formula & system & theory & remark & result \\
\hline
near-interfacial H_i defect in the a-SiO$_{2}$/single-layer MoS$_{2}$ heterostructure & 0.4 Å into the monolayer MoS2 from interface 2, bonded to 1 O at charge +1, bonded to 1 S at charge -1 & HSE06+D3(BJ) & one site in one model; a metastable level; this method missed its lab check; includes rebonding & Franck–Condon level for the 0 → -1 charge change, measured up from the VBM of monolayer MoS$_{2}$ 2.16 eV; lattice relaxation energy following the vertical 0 → -1 transition 0.36 eV; Franck–Condon level for the -1 → 0 charge change, measured up from the VBM of monolayer MoS$_{2}$ 1.55 eV; lattice relaxation energy following the vertical -1 → 0 transition 0.26 eV; configuration-coordinate difference ΔQ between the 0 and -1 charge states 6.6 amu^½ Å \\
interstitial H near the interface of amorphous Al2O3 on monolayer MoS2 & 0.4 Å into the monolayer MoS2 from interface 2, bonded to 1 O at charge +1, bonded to 1 Al at charge -1 & HSE06+D3(BJ) & one site in one model; one charge is only metastable; its depth differs with its charge; this method missed its lab check; includes rebonding & Franck–Condon level for the 0 → +1 charge change, measured up from the VBM of monolayer MoS$_{2}$ 0.74 eV; lattice relaxation energy following the vertical 0 → +1 transition 2.74 eV; configuration-coordinate difference ΔQ between the +1 and 0 charge states 7.5 amu^½ Å \\